Calculated properties

PBEsol gives Cd2AsCl in R3m (biaxial ε_∥ = -2.4%, (0001) plane) a V/N of 28 Å3/atom. PBEsol predicts that W3MoO12 in Pmm2 has a V/N of 14 Å3/atom. PET-OMAD-S (machine-learned potential) gives MoAg in Cmmm (-1.5% axial strain in the [100] direction) a V/N of 16 Å3/atom. PBEsol predicts that ordered Zr0.5Ti4.5Ge3 in Amm2 (6 GPa) has a V/N of 15 Å3/atom. PBE predicts that PbCuOS in Pmmm has a V/N of 18 Å3/atom. PBEsol predicts that ordered In4Ge0.5Si0.5O8 in P-1 has a V/N of 13 Å3/atom. SevenNet-0 (machine-learned potential) gives MoAl12 in Im-3 (-1% axial strain in the [111] direction) a V/N of 17 Å3/atom. LDA predicts that ordered Sn0.5Ge0.5 in P63mc has a V/N of 28 Å3/atom.